First-principles data

Sc3NiCu2 (Cmmm), -1.5% biaxial strain in the (001) plane / r2SCAN / density of states within about 0.2 eV of the Fermi level 0.646 states/eV per atom / mean in-plane stress, positive in tension -2.166 GPa